First-principles data

We ran r2SCAN+rVV10 with HSE06 band edges on Se-site As (As$_{\mathrm{Se}}$) in Rb$_4$Th$_2$(P$_2$Se$_6$)$_3$ [#2] (most favourable growth environment for this defect, position 2i, (x, y, z) = (0.11, 0.27, 0.83)) and found that its defect formation energy of the +1 charge state for E$_F$ at the valence band edge is 0.41 eV, its defect formation energy of the 0 charge state for E$_F$ at the valence band edge is 1.24 eV and its defect formation energy of the -1 charge state for E$_F$ at the valence band edge is 2.26 eV.
When interstitial Cu in Cu3SbS4 [Pmn21] (in the growth that favours it most) is calculated with r2SCAN with HSE06 band edges (remark: further charges may be stable), the defect formation energy of the +1 charge state for E$_F$ at the valence band edge is 2.42 eV.
We ran r2SCAN+rVV10 with HSE06 band edges on a Te monovacancy (V$_{\mathrm{Te}}$) in ordered Sr$_{0.25}$Ca$_{0.75}$Te [#65] (most favourable growth environment for this defect, position 4i, (x, y, z) = (0, 0.25, 0)) (remark: further charges may be stable) and found that its defect formation energy of the +2 charge state for E$_F$ at the valence band edge is -2.23 eV, its defect formation energy of the +1 charge state for E$_F$ at the valence band edge is -1.17 eV and its defect formation energy of the 0 charge state for E$_F$ at the valence band edge is 0.78 eV.
We ran r2SCAN+rVV10 with HSE06 band edges on H in an interstitial position (H$_{\mathrm{i}}$) in α-MoO$_3$ (μ$_i$ fixed by the host's decomposition phases) (remark: further charges may be stable) and found that its defect formation energy of the +1 charge state for E$_F$ at the valence band edge is -1.65 eV and its defect formation energy of the 0 charge state for E$_F$ at the valence band edge is 0.48 eV.
When S vacancy in ZnInPS [R3m] (in the growth that favours it most) is calculated with r2SCAN with HSE06 band edges (remark: further charges may be stable), the defect formation energy of the +2 charge state for E$_F$ at the valence band edge is 0.04 eV, the defect formation energy of the +1 charge state for E$_F$ at the valence band edge is 0.79 eV, the defect formation energy of the 0 charge state for E$_F$ at the valence band edge is 1.26 eV, the defect formation energy of the -1 charge state for E$_F$ at the valence band edge is 3.02 eV and the defect formation energy of the -2 charge state for E$_F$ at the valence band edge is 4.88 eV.
When Te vacancy in Ge3TeSe2 [P3m1] (in the growth that favours it most) is calculated with r2SCAN+rVV10 with HSE06 band edges (remark: further charges may be stable), the defect formation energy of the +2 charge state for E$_F$ at the valence band edge is 1.87 eV, the defect formation energy of the 0 charge state for E$_F$ at the valence band edge is 1.45 eV, the defect formation energy of the -1 charge state for E$_F$ at the valence band edge is 1.45 eV and the defect formation energy of the -2 charge state for E$_F$ at the valence band edge is 1.45 eV.
When S on O's site in Au(SeO3)Cl [P-1] (site 2i at 0.09 0.0 0.68, in equilibrium with the phases into which the crystal would decompose) is calculated with r2SCAN+rVV10 with HSE06 band edges, the defect formation energy of the +2 charge state for E$_F$ at the valence band edge is 3.97 eV, the defect formation energy of the +1 charge state for E$_F$ at the valence band edge is 4.01 eV and the defect formation energy of the 0 charge state for E$_F$ at the valence band edge is 4.59 eV.
When Mg on Cu's site in CuZn2AlTe4 [I-42m] (in the growth that favours it most) is calculated with r2SCAN+rVV10 with HSE06 band edges, the defect formation energy of the +1 charge state for E$_F$ at the valence band edge is -0.26 eV and the defect formation energy of the -1 charge state for E$_F$ at the valence band edge is 3.87 eV.